1. LaH → La + H (gas phase): B2GP-PLYP-D3(BJ)//ωB97X-D3(BJ) (remark: not checked against measurements; includes a large, rough spin-orbit shift; spin-contaminated; an atom's spin-orbit lowering may be too small) bond dissociation energy at 0 K 2.59 eV
2. reaction W(NH2)3(g) → W(NH2)2(g) + NH2(g): CCSD(T)//ωB97X-D3(BJ) (remark: not checked against measurements; a ground state's spin is unsure) bond dissociation energy at 0 K 4.09 eV
3. H atom loss from gaseous SiH3SiH to form Si(SiH3): r2SCAN-D4//ωB97X-D3(BJ) (remark: not checked against measurements) bond dissociation energy at 0 K 3.07 eV
4. the gas-phase dissociation HfOCl2 → HfOCl + Cl: ωB97M-V//ωB97X-D3(BJ) (remark: not checked against measurements) bond dissociation energy at 0 K 5.04 eV
5. gas-phase dissociation TiF4(NHMe2) → TiF4 + HNMe2: ωB97M-V//ωB97X-D3(BJ) (remark: not checked against measurements) bond dissociation energy at 0 K 0.95 eV
6. H atom loss from gaseous SiH2(OH)2 to form SiH(OH)2: PBE0-D3(BJ)//ωB97X-D3(BJ) (remark: not checked against measurements) bond dissociation energy at 0 K 3.81 eV
7. the gas-phase dissociation IrH(CO)3 → Ir(CO)3 + H: CCSD(T)//ωB97X-D3(BJ) (remark: not checked against measurements) bond dissociation energy at 0 K 3.40 eV
8. gas-phase dissociation Si(tBu)Cl2 → SiCl2 + tBu: ωB97M-V//ωB97X-D3(BJ) (remark: not checked against measurements) bond dissociation energy at 0 K 1.55 eV
9. the gas-phase dissociation GaMeI2 → GaMeI + I: PBE0-D3(BJ)//ωB97X-D3(BJ) (remark: not checked against measurements) bond dissociation energy at 0 K 3.08 eV
10. gas-phase dissociation MgEt(NH2) → MgEt + NH2: ωB97M-V//ωB97X-D3(BJ) (remark: not checked against measurements) bond dissociation energy at 0 K 3.63 eV
11. gas-phase dissociation SnMeBr3 → SnMeBr2 + Br: ωB97M-V//ωB97X-D3(BJ) (remark: not checked against measurements) bond dissociation energy at 0 K 3.13 eV
12. reaction Ir(CO)(PH3)(g) → Ir(PH3)(g) + CO(g): B2GP-PLYP-D3(BJ)//ωB97X-D3(BJ) (remark: not checked against measurements) bond dissociation energy at 0 K 2.50 eV
13. gas-phase dissociation P(NMe2)3 → P(NMe2)2 + NMe2: PBE0-D3(BJ)//ωB97X-D3(BJ) (remark: not checked against measurements) bond dissociation energy at 0 K 2.78 eV
14. F atom loss from gaseous CF3COF to form CF3CO, parent molecule: trifluoroacetyl fluoride: r2SCAN-D4//ωB97X-D3(BJ) (remark: not checked against measurements) bond dissociation energy at 0 K 5.06 eV
15. gas-phase dissociation ZnMe(CF3) → Zn(CF3) + CH3: r2SCAN-D4//ωB97X-D3(BJ) (remark: not checked against measurements) bond dissociation energy at 0 K 2.93 eV
16. O atom loss from gaseous MoOFCl to form MoFCl: ωB97M-V//ωB97X-D3(BJ) (remark: not checked against measurements) bond dissociation energy at 0 K 6.59 eV
17. gas-phase dissociation Ge(CH2Ph)Cl3 → Ge(CH2Ph)Cl2 + Cl: ωB97M-V//ωB97X-D3(BJ) (remark: not checked against measurements) bond dissociation energy at 0 K 3.97 eV
18. gas-phase dissociation SiF3(StBu) → SiF3 + StBu: PBE0-D3(BJ)//ωB97X-D3(BJ) (remark: not checked against measurements) bond dissociation energy at 0 K 3.95 eV
19. gas-phase dissociation BMe2(NHMe) → BMe2 + NHMe: ωB97M-V//ωB97X-D3(BJ) (remark: not checked against measurements) bond dissociation energy at 0 K 5.62 eV
20. the gas-phase dissociation n-C4F9 → C2F5 + C2F4, parent molecule: nonafluorobutyl radical: r2SCAN-D4//ωB97X-D3(BJ) (remark: not checked against measurements) bond dissociation energy at 0 K 1.58 eV
21. O atom loss from gaseous NOI to form NI: CCSD(T)//ωB97X-D3(BJ) (remark: not checked against measurements) bond dissociation energy at 0 K 5.42 eV
22. O atom loss from gaseous ReOF to form ReF: CCSD(T)//ωB97X-D3(BJ) (remark: not checked against measurements; some of this molecule's thresholds have a large triples correction; a ground state's spin is unsure) bond dissociation energy at 0 K 6.63 eV
23. F atom loss from gaseous SF4Cl to form SF3Cl: PBE0-D3(BJ)//ωB97X-D3(BJ) (remark: not checked against measurements) bond dissociation energy at 0 K 1.96 eV
24. H atom loss from gaseous WHF2 to form WF2: r2SCAN-D4//ωB97X-D3(BJ) (remark: not checked against measurements; a ground state's spin is unsure) bond dissociation energy at 0 K 2.93 eV